First-principles data

LDA run on bismuth antimonate (space group I4_1/a) finished: calculated minimum direct band gap = 2.188 eV
vdW-DF-cx run on ordered ZnSe0.8Te0.2 (space group R3m) finished: calculated minimum direct band gap = 0.441 eV
LC-ωPBE run on CdGePSb (space group I2_12_12_1) finished: calculated minimum direct band gap = 4.696 eV
evGW0@r2SCAN run on ordered Mg0.25Zn0.75S0.5Te0.5 (space group C2), +1.6% [100] uniaxial strain, lateral dimensions fixed finished: calculated minimum direct band gap = 3.005 eV
HISS run on Ba2ZnTe2F2 (space group P-4m2), +2.25% shear strain between [001] and [100] finished: calculated minimum direct band gap = 2.701 eV
TASK run on LuKO2 (space group P6_3/mmc), under +6.75% shear between [1-100] and [11-20] finished: calculated minimum direct band gap = 6.036 eV
PBEsol run on PbRhNb (space group F-43m) finished: calculated minimum direct band gap = 1.022 eV
MS-PBEl run on calcium hafnate (space group R-3) finished: calculated minimum direct band gap = 5.581 eV